{"formula": "ordered Sn0.75Si0.25S2", "case": "substitutional Bi on the Sn site (site 2 of 2) in a sheet, 1 in 6", "xc": "r2SCAN+D3(BJ)", "remark": "doubtful: it includes the strain energy of another functional's geometry", "substitution energy [eV]": 1.5}
{"formula": "CuGaW2O8", "sg": "P2", "case": "neutral Cu-on-W antisite (6-fold site), 24-atom cell", "xc": "r²SCAN", "theoretical widest band gap in the vicinity of the Fermi level [eV]": 1.232, "theoretical energy gap between occupied and unoccupied states [eV]": 0.000}
{"formula": "SnPtSe4", "sg": "P21/m", "xc": "rev-vdW-DF2", "ΔEf [eV/atom]": -0.4}
{"formula": "wurtzite InAs", "sg": "P63mc", "case": "(10-10) surface, 7.6 Å film", "xc": "PBE", "surface energy σ [J/m²]": 0.4, "experiment": "InAs (F-43m): surface energy = 0.43 J/m² (single crystal, (110) face, indentation)"}